r²SCAN run on YIrSn2 in Cmcm finished: imaginary part of the dielectric constant due to interband transitions at 0.5 eV = 23, imaginary part of the dielectric constant due to interband transitions at 0.75 eV = 26, imaginary part of the dielectric constant due to interband transitions at 1 eV = 23, imaginary part of the dielectric constant due to interband transitions at 1.25 eV = 20, imaginary part of the dielectric constant due to interband transitions at 1.5 eV = 26, imaginary part of the dielectric constant due to interband transitions at 2 eV = 21
r2SCAN+U run on Ba2CoF6 in Cmce finished: magnetic moment per atom = 0.33 Bohr magnetons per atom